Simulation summary

Formula; Symmetry; Case; Method; Remark; Result
NbWMo2; Cmm2, #35; (010)-oriented surface, 6.8 Å film; r²SCAN; -; work function 4.75 eV
In3P2Sb; Imm2; (100) surface, 8.7 Å film; PBE+D4; -; surface energy 0.64 J/m²
Fe; Im-3m, #229; (111)-oriented surface, 12.7 Å film; LDA; doubtful; density of states within about 0.2 eV of the Fermi level 1.200 states/eV per atom
PdSeS; Pca21; (100) surface, 8.7 Å film; PBEsol; -; "mean distance to the nearest neighbour 2.267 Å; distance between the film's outermost nuclei 7.446 Å; shortest distance between two atoms 2.204 Å"
AgCu; P3m1, #156; (11-20)-oriented surface, 8.2 Å film; r²SCAN; -; density of states within about 0.2 eV of the Fermi level 0.272 states/eV per atom
Sc6InN7; C2/m, #12; carbon on the nitrogen site (site 2 of 4), 1 in 14; LDA; -; "calculated widest gap near the Fermi level 0.210 eV; calculated gap between filled and empty levels 0.000 eV"
MgZn3Sn2Ge2N8; P1; -; PET-OMat-S (machine-learned potential); -; "shear modulus (Hill average) 74.30 GPa; Young's modulus (Hill average) 188.7 GPa; highest zone-centre vibration of the computed cell 687.3 cm⁻¹; energy of mixing from Zn2SnGeN4 and Mg2SnGeN4 in the Pc structure 3.170 meV/atom; Poisson's ratio (Hill average) 0.270; longitudinal speed of sound in a polycrystal 6.409 km/s"
TaRe; Cmmm, #65; (100)-oriented surface, 7.9 Å film; LDA; -; density of states within about 0.2 eV of the Fermi level 1.056 states/eV per atom